Computed values

| compound | symmetry | case | method | remark | surface energy σ [J m-2] | experiment |
|---|---|---|---|---|---|---|
| ZrSnTe(100) surface | P4/nmm | 10.3 Å thin film | PBE | - | 0.8 | - |
| rocksalt lead sulfide(001) surface | - | 18.0 Å thin film | r²SCAN | doubtful: it includes the strain energy of another functional's geometry | 0.2 | - |
| PdNiSi2 | P21/m | (010) surface, 6.7 Å film | LDA | - | 1.9 | - |
| GaAlNAs(11$\bar{2}$0) surface | P3m1 | 5.3 Å thin film | PET-MAD-S 1.6 (machine-learned potential) | - | 0.5 | - |
| lithium manganese phosphate(100) surface | I$\bar{4}$ | 7.2 Å thin film | PET-OMat-S (machine-learned potential) | - | 0.6 | - |
| aluminum(111) surface | Fm$\bar{3}$m | 21.0 Å thin film | r²SCAN | - | 0.9 | Al (Fm-3m): mean surface energy 1.14 J/m² (in ultra high vacuum or helium) |
| La$_2$Ni$_2$Ga$_3$Al(100) surface | Cmmm | 10.6 Å thin film | PBE | - | 1.2 | - |
| alpha-NaS | P-62m | (10-10) surface, 11.0 Å film | PBEsol | - | 0.5 | - |
| FeCoB$_2$(100) surface | Pmn2$_1$ | 9.0 Å thin film | PBEsol | - | 3.4 | - |
| OsRhAl$_2$(110) surface | Fm$\bar{3}$m | 4.2 Å thin film | PBE | doubtful: it includes the strain energy of another functional's geometry | 2.4 | - |
| L10 NiFe | P4/mmm | (110) surface, 10.7 Å film | PBEsol | doubtful: it includes the strain energy of another functional's geometry | 2.8 | - |
| ZrPdSn(110) surface | F$\bar{4}$3m | 6.7 Å thin film | PBE | doubtful: it includes the strain energy of another functional's geometry | 1.6 | - |
| ThPt$_2$Si$_2$(100) surface | P4/nmm | 6.4 Å thin film | LDA | doubtful: it includes the strain energy of another functional's geometry | 1.8 | - |
| AgMg$_3$(0001) surface | P6$_3$/mmc | 4.9 Å thin film | EAM (force field) | - | 0.5 | - |
| GaAlS$_3$(001) surface | C2/m | 6.8 Å thin film | PBEsol | - | 0.7 | - |
| Pd$_4$Se(001) surface | P$\bar{4}$2$_1$c | 8.5 Å thin film | r²SCAN | doubtful: it includes the strain energy of another functional's geometry | 1.2 | - |
| TaAl(10$\bar{1}$0) surface | R$\bar{3}$m | 5.9 Å thin film | PET-OMat-S (machine-learned potential) | - | 1.8 | - |
| AlB2-type magnesium diboride(11$\bar{2}$0) surface | P6/mmm | 6.1 Å thin film | SevenNet-0 (machine-learned potential) | - | 2.2 | - |
| Si$_2$GeN$_4$(010) surface | P2$_1$/m | 4.4 Å thin film | MACE-MPA-0 (machine-learned potential) | - | 2.3 | - |
| Pb$_5$S$_4$Se(11$\bar{2}$0) surface | R$\bar{3}$m | 6.4 Å thin film | PET-MAD-S 1.6 (machine-learned potential) | - | 0.6 | - |
| Ga$_2$AlAs$_3$(100) surface | Imm2 | 6.0 Å thin film | PBE | doubtful: it includes the strain energy of another functional's geometry | 0.6 | - |
| L12 NbIr$_3$(111) surface | - | 6.8 Å thin film | PET-OMAD-S (machine-learned potential) | - | 2.7 | - |
| Pd$_2$GeSi(010) surface | Pmc2$_1$ | 12.6 Å thin film | PBE | - | 1.4 | - |
| In$_2$BAlN$_4$(100) surface | I$\bar{4}$ | 4.6 Å thin film | PET-MAD-S 1.6+D3(BJ) (machine-learned potential) | - | 1.9 | - |
| Ni$_2$TlS$_2$(101) surface | I4/mmm | 3.6 Å thin film | r²SCAN | - | 0.4 | - |
| AuCuSn$_2$(11$\bar{2}$0) surface | P$\bar{3}$m1 | 8.6 Å thin film | PBE | - | 0.7 | - |
| Cd$_2$ZnS$_2$Se(100) surface | I$\bar{4}$m2 | 6.1 Å thin film | PBEsol+D3 | doubtful: it includes the strain energy of another functional's geometry | 0.7 | - |
| wurtzite aluminum antimonide(10$\bar{1}$0) surface | - | 11.4 Å thin film | PET-OMat-S (machine-learned potential) | - | 0.5 | - |
| In$_3$Al$_2$AsSb$_4$(11$\bar{2}$0) surface | R3m | 6.7 Å thin film | PBEsol | - | 0.5 | - |
| ruthenium dioxide(001) surface | P4$_2$/mnm | 6.2 Å thin film | vdW-DF-C09 | doubtful: it includes the strain energy of another functional's geometry | 2.3 | - |
| scheelite hafnium germanate(001) surface | - | 7.9 Å thin film | PBEsol | doubtful: it includes the strain energy of another functional's geometry | 1.2 | - |
| lanthanum yttrium oxide(11$\bar{2}$0) surface | P3m1 | 7.6 Å thin film | LDA | doubtful: it includes the strain energy of another functional's geometry | 1.3 | - |